First-principles data

According to r²SCAN on HSE06 geometries, a Cr-for-Hf substitution (Cr_Hf) in monoclinic HfO2 [P2_1/c] (charge -2, spin 2, about C1 symmetry, nucleus: O with 2 Hf at 1.97 to 2.08 Å and 1 Cr at 1.98 Å, 1.98 Å from the atom with the most spin) has a ¹⁷O nuclear quadrupole coupling e²Qq/h of 0.84 MHz and a spin density integrated over the atom's Voronoi cell of 0.043 electrons.
According to r²SCAN on HSE06 geometries, a Nb-for-Si substitution (Nb_Si) in alpha-quartz SiO2 (charge -1, spin 1, about C2 symmetry, nucleus: O with 2 Si at 1.61 to 1.62 Å, 3.53 Å from the atom with the most spin, mean of 2 alike) has a ¹⁷O nuclear quadrupole coupling e²Qq/h of -5.32 MHz and a spin density integrated over the atom's Voronoi cell of 0.003 electrons.
According to DD-PBE0 on HSE06 geometries, a N interstitial (N_i) in α-Al2O3 (charge +2, spin 1/2, about C1 symmetry, nucleus: O with 4 Al at 1.87 to 1.93 Å, 2.28 Å from the atom with the most spin) (remark: a lower, rearranged state exists; the sign means little, as η is near 1) has a ¹⁷O nuclear quadrupole coupling e²Qq/h of -2.66 MHz.